When NaAg2Cl4 (space group Imma) is calculated with r2SCAN+rVV10, the interband imaginary permittivity ε″ at 0.5 eV is 8.8, the interband imaginary permittivity ε″ at 0.75 eV is 6.8, the interband imaginary permittivity ε″ at 1 eV is 2.2, the interband imaginary permittivity ε″ at 1.25 eV is 2.0, the interband imaginary permittivity ε″ at 1.5 eV is 2.1 and the interband imaginary permittivity ε″ at 2 eV is 1.0.

We ran r2SCAN meta-GGA on BaNbF7 (space group Pa-3) and found that its minimum Nb–F interatomic distance is 1.92 Å and its minimum Ba–F interatomic distance is 2.73 Å.